First-principles data

With MACE-MPA-0 (machine-learned potential), we obtain for Ga2In4AsSb5 (Pmm2, no. 25) a softest optical mode frequency at q = 0 (negative if unstable) of 32.92 cm-1.

Calculations on C6H12N4O8Ge (P-1, no. 2) with r²SCAN+D3(BJ) yield a softest optical mode frequency at q = 0 (negative if unstable) of 28.37 cm-1, a direction-averaged optical dielectric constant of 2.507 and a static refractive index n(0) averaged over directions of 1.583.

With SevenNet-0 (machine-learned potential), we obtain for ZrNiAuSi2 (I-4m2) a softest optical mode frequency at q = 0 (negative if unstable) of 74.48 cm-1.

With PET-OMAD-S+D3(BJ) (machine-learned potential), we obtain for HgCd2S2Se (R3m, no. 160) a softest optical mode frequency at q = 0 (negative if unstable) of 23.34 cm-1.

Calculations on PtAuAs2 (P-3m1) with PET-OMat-S (machine-learned potential) yield a softest optical mode frequency at q = 0 (negative if unstable) of 18.75 cm-1.

With PET-OMat-S (machine-learned potential), we obtain for Zr2AgGa3 (R-3m, no. 166) a softest optical mode frequency at q = 0 (negative if unstable) of 56.88 cm-1.

Calculations on Ni2Nb2Si3Ge (P4mm) with DFT-PBEsol yield a softest optical mode frequency at q = 0 (negative if unstable) of 56.96 cm-1.

Calculations on Ti2Ag5 (I4/mmm, no. 139) with EAM (force field) yield a softest optical mode frequency at q = 0 (negative if unstable) of 50.47 cm-1.

With PET-OMat-S (machine-learned potential), we obtain for Cr2Rh2CoNi (Pm) a softest optical mode frequency at q = 0 (negative if unstable) of 153.1 cm-1.

Calculations on Ti3Mn2Pd (P4/mmm) with MACE-MPA-0 (machine-learned potential) yield a softest optical mode frequency at q = 0 (negative if unstable) of 85.79 cm-1.

Calculations on NiAg (Pmma, no. 51) with DFT-PBEsol yield a softest optical mode frequency at q = 0 (negative if unstable) of 82.31 cm-1, a reflectivity at 589 nm of 54.89 %, an index of refraction at 589 nm of 2.506, a k at 589 nm of 3.151, an index of refraction at 193 nm of 1.125 and a k at 193 nm of 1.309.

Calculations on TaWCu2Rh2 (Imm2, no. 44) with DFT-PBEsol yield a softest optical mode frequency at q = 0 (negative if unstable) of -70.03 cm-1.

Calculations on CrRuP (Pnma, no. 62) with SevenNet-l3i5 (machine-learned potential) yield a softest optical mode frequency at q = 0 (negative if unstable) of 66.83 cm-1.

With SevenNet-l3i5 (machine-learned potential), we obtain for Ru6Ag6CuNi3 (Fmm2, no. 42) a softest optical mode frequency at q = 0 (negative if unstable) of 62.34 cm-1.

Calculations on Ga2AsBi (I-42d, no. 122) with DFT-PBEsol yield a softest optical mode frequency at q = 0 (negative if unstable) of 43.91 cm-1.

With DFT-PBEsol, we obtain for ordered BeGeP1.5As0.5 (C2, no. 5) a softest optical mode frequency at q = 0 (negative if unstable) of 119.7 cm-1.